Crystal; Symmetry; Case; Method; Result
Sr₂Ti₂Bi₂OF₂; Fmmm; -; r2SCAN meta-GGA; "unit cell dimension a 5.806 Å; b 5.807 Å; c lattice constant 21.68 Å"
Pd₃AgZn intermetallic; C2/m; point defect Au_Ag, 1/6 substitution; r2SCAN meta-GGA; "unit cell dimension a 14.79 Å; b 2.881 Å; c lattice constant 7.272 Å; mean dopant–neighbour distance over the 12 closest atoms 2.845 Å; per-atom volume change ΔV/V_0 0.064 %"
Fe₆Pt₃PdNi₂ intermetallic; P4/mmm; point defect Co_Fe (site 1 of 3), Co doping level: 8.33%; DFT (PBEsol); "unit cell dimension a 2.631 Å; c lattice constant 21.72 Å; mean dopant–neighbour distance over the 12 closest atoms 2.582 Å; per-atom volume change ΔV/V_0 -0.276 %"
titanium gallium nitride Ti₄GaN₂; Cmcm; point defect Ge_Ga, 1/6 substitution; r2SCAN meta-GGA; "unit cell dimension a 3.121 Å; b 10.32 Å; c lattice constant 10.73 Å; mean dopant–neighbour distance over the 6 closest atoms 2.581 Å; per-atom volume change ΔV/V_0 -0.057 %"